First-principles data

- TiF$_4$(ads) → TiF$_3$(ads) + F(ads) on Al-terminated Al$_3$Ti(110), CH$_3$CH(CH$_2$)CH$_3$-precovered at 3.6 nm⁻², supercell area of 1.4 nm²: rev-vdW-DF2 (remark: the saddle has no imaginary mode on a rigid slab; the layer rearranges into a higher form than its reference, and a lower one may exist) breaking Ti-F bond distance at the TS 2.87 Å, net atomic Bader charges summed over the adsorbate in the transition state -2.24 e, ZPVE correction to the forward barrier height -0.02 eV